DFT results

Q: What does r²SCAN on HSE06 geometries give for an iridium-for-titanium substitution in tetragonal strontium titanate in I4/mcm (charge 0, spin 1/2, about C1 symmetry, nucleus: Ir with 6 O at 1.95 to 2.01 Å, part of the defect and with the most spin) (remark: some of the distortion may be the host's own)?
A: The spin density integrated over the atom's Voronoi cell is 0.592 electrons.

Task: estimate the RPBE//rev-vdW-DF2 result for the reaction Al(CH3)2Cl* → Al(CH3)2* + Cl* on Al/Sc-terminated Al3Sc(111) precovered with 16.4 Al per nm² (1.16 nm² cell) (remark: the surface itself rearranges).
Answer: apparent activation energy relative to the gas-phase reactant -0.27 eV